{"formula": "ThNiAl", "sg": "P-62m", "xc": "r2SCAN meta-GGA", "average volume per atom [Å3/atom]": 19.3}
{"formula": "Sr₆MnO₈", "sg": "Fm3̄m", "xc": "r2SCAN meta-GGA", "average volume per atom [Å3/atom]": 16.6}